Computed values

According to r2SCAN+rVV10, triclinic C₁₆H₁₄N₂O₃S₂ (P1̄) has a computed Eg^dir of 2.86 eV.
At the r²SCAN level, hexagonal CaRh₂Si (P6₃/mmc) shows a n(Rh 4d) per atom summed over filled states of 8.6, a band center ε_4d − EF of occupied Rh states of -2.52 eV, a n(Si 3p) per atom summed over filled states of 2.8 and a band center ε_3p − EF of occupied Si states of -3.98 eV.
According to r2SCAN+rVV10, monoclinic C₅H₆CoO₄ (P2/c) has a maximum spin moment within an atomic sphere of 2.45 Bohr magnetons and an energy by which the best altermagnetic configuration is favored over the best non-altermagnetic one of -1.6 meV per magnetic atom.
At the r2SCAN+U level, SrFe2(PO4)2·2H2O (C2/m) shows a volume per atom of 10.0 Å^3/atom.
According to r²SCAN, La8O5N3 (R-3m) has a N(EF) of 0.29 per eV per atom.
According to r²SCAN, Rb2Tl3PuO6 (C2/m) has a hole effective mass along b of 0.80 m0, a valence-band hole effective mass at an angle of 3° to the reciprocal axis c* of 1.5 m0 and a hole effective mass at 3° from the a axis of 1.9 m0.
According to r²SCAN, rhombohedral KCd₂AtO₆ (R3) has a DOS effective mass md* of the conduction band of 0.37 m0, a Nc at 300 K of 5.7e+18 cm⁻³, an energy separation to the next conduction band of 3.65 eV, a hole effective mass of 15 m0, a density of states effective mass of holes of 19 m0 and a NV (300 K) of 2e+21 cm⁻³.
At the r2SCAN+rVV10 level, orthorhombic cesium selenocyanate (Pnma) shows a C11 of 23.5 GPa, a C12 of 7.8 GPa, a C13 of 16.8 GPa, a C22 of 29.3 GPa, a C23 of 6.7 GPa and a C33 of 32.3 GPa.
At the r2SCAN+U level, monoclinic Fr₂WF₇ (C2/c) shows a DOS effective mass md* of the conduction band of 20 m0, a Nc at 300 K of 2.2e+21 cm⁻³, an energy difference from the first conduction band to the next with the same spin of 0.00 eV, an E_CBM(opposite spin) − E_CBM of 0.54 eV, a density of states effective mass of holes of 18 m0 and a NV (300 K) of 2e+21 cm⁻³.
According to HSE, LiCo(SeO4)2 (C2/m) has a computed Eg^dir of 2.54 eV.
At the r²SCAN level, triclinic CuPtF₆ (P1̄) shows a local magnetic moment on Cu of 0.77 Bohr magnetons.
At the r2SCAN+rVV10 level, orthorhombic Fr₄ICl₃ (Cmmm) shows a hole effective mass along c of 1.6 m0, a mh* along a of 9.9 m0 and a hole effective mass along b of 41 m0.